DFT results

rhombohedral Cd3Mg2S3Te2 in No. 160 by r2SCAN+D3(BJ) → orientationally averaged effective hole mass (harmonic average) 0.366 m_0
monoclinic MgAs4 in No. 14 by r2SCAN meta-GGA → orientationally averaged effective hole mass (harmonic average) 0.307 m_0, median optical excitation energy 3.857 eV
Hf2ZrS3Se3 in P31m, sheet, 2 layers by rev-vdW-DF2 → orientationally averaged effective hole mass (harmonic average) 0.209 m_0
rhombohedral Al5P3AsSb in No. 160 by r2SCAN meta-GGA → orientationally averaged effective hole mass (harmonic average) 0.294 m_0
K2MnI5 in I4mm by GGA-PBEsol → orientationally averaged effective hole mass (harmonic average) 0.898 m_0, elastic stiffness coefficient c11 18.50 GPa, elastic stiffness coefficient c12 13.44 GPa, elastic stiffness coefficient c13 9.90 GPa, elastic stiffness coefficient c33 11.24 GPa, elastic stiffness coefficient c44 -1.17 GPa
monoclinic WMoS2Se2 in No. 10 by GLLB-SC → orientationally averaged effective hole mass (harmonic average) 0.939 m_0
Cs2KRbMg2Cd2Sb4 in Fmm2 by BEEF-vdW (remark: doubtful: the gap is so narrow that the bands may be inverted) → orientationally averaged effective hole mass (harmonic average) 0.422 m_0
monoclinic Ir2K2TeSe3 in No. 8 by HLE17 → orientationally averaged effective hole mass (harmonic average) 1.149 m_0